DFT results

We ran HSE06-D3(BJ)//r2SCAN+rVV10 on the reaction BH3(g) → BH2* + H* (dissociative adsorption) at two neighbouring atoms of a step's edge (bare Si and bare Si) on otherwise H-covered Si(001)-2×1 with unrebonded SB steps (4.73 nm² cell) (remark: not checked against measurements) and found that its E_ads before reaction (negative = bound) is -1.15 eV and its reaction energy ΔE, separated reactants → product is -2.11 eV.
When the etch step (*Ge)3GeCl + HF(g) → (*Ge)2GeClF + *GeH (HF breaking the Ge-Ge back bond) on Ge(111) surface with each topmost Ge atom bonded to one Cl atom (A_cell = 1.25 nm²) is calculated with rev-vdW-DF2//r2SCAN+rVV10 (remark: not checked against measurements), the adsorption energy E_ads before reaction (negative = exothermic) is -0.13 eV and the ΔE (separated reactants → product) is 0.94 eV.
When the reaction MeOH → OMe* + H* (dissociative adsorption) on Mo(110), with half a layer of O in threefold hollows (2×1) (1.12 nm² cell) is calculated with RPBE//r2SCAN+rVV10 (remark: not checked against measurements), the E_ads before reaction (negative = bound) is -0.07 eV, the reaction energy ΔE, separated reactants → product is -0.01 eV and the reaction energy ΔE, separated reactants → product, at the most favorable site found is -0.93 eV.
We ran r2SCAN+rVV10 on the ligand transfer F* + Si(CH3)4 → CH3* + SiF(CH3)3, which hands CH3 to a top Ga atom (originally bonded to 5 F) on GaF3(01-12) at its fivefold site (2.01 nm² slab cell) (remark: not checked against measurements) and found that its E_ads before reaction (negative = bound) is -1.10 eV, its energy change of reaction, separated reactants to products after desorption is -0.08 eV, its reaction energy from the separated reactants to the adsorbed products, before desorption is -1.63 eV and its energy change on desorption of the gaseous product is 1.55 eV.
When the reaction O-H* + SiCl4 → O-SiCl3* + HCl (first ligand exchange) on non-crystalline InGaZnO4 bearing 6.9 surface OH groups per nm² (A_cell = 1.16 nm²) is calculated with r2SCAN+rVV10 (remark: not checked against measurements; one patch of a glass that a learned potential made), the adsorption energy E_ads of the reactant (negative = exothermic) is -1.25 eV, the final-state energy with the by-product desorbed, referenced to the isolated reactants is -0.89 eV, the reaction energy from isolated reactants to adsorbed products (before desorption) is -1.25 eV and the energy required to desorb the gaseous product is 0.36 eV.
We ran RPBE//r2SCAN+rVV10 on the reaction Si2H6(g) → SiH3* + SiH3* (dissociative adsorption; SiH3 goes to the C atom and SiH3 to the Si atom) at an atom of a step's edge and a top atom bonded to it (bare C and bare Si) on 4H-SiC(0001) with single-bilayer steps and hydrogen passivation everywhere but the reaction site (in-plane supercell area 2.62 nm²) (remark: not checked against measurements) and found that its E_ads before reaction (negative = bound) is 0.05 eV and its reaction energy ΔE, separated reactants → product is -1.43 eV.
When the reaction O-SiH2(NEt2)* + H2O → O-SiH2(OH)* + HNEt2 (co-reactant's ligand exchange; following O-H* + SiH2(NEt2)2 → O-SiH2(NEt2)* + HNEt2; the grafted Si is bonded to one O of the surface) on hydroxylated α-cristobalite SiO2(101) with 4.9 single silanols per nm² (in-plane supercell area 1.63 nm²) is calculated with ωB97M-V//r2SCAN+rVV10 with a CCSD(T) cluster correction (remark: not checked against measurements), the E_ads before reaction (negative = bound) is -0.64 eV, the energy change on going from the separated reactants to the separated products is -0.24 eV, the reaction energy from separated reactants to adsorbed products, before desorption is -1.09 eV and the ΔE_des of the gaseous product is 0.85 eV.
When the reaction MoO2Cl2 → MoO2Cl* + Cl* (dissociative adsorption) on bare rutile TiO2(110) (in-plane supercell area 1.15 nm²) is calculated with RPBE//r2SCAN+rVV10 (remark: not checked against measurements; sensitive to the slab's thickness), the E_ads before reaction (negative = bound) is 0.02 eV, the reaction energy ΔE, separated reactants → product is -0.34 eV and the reaction energy ΔE, separated reactants → product, at the most favorable site found is -0.18 eV.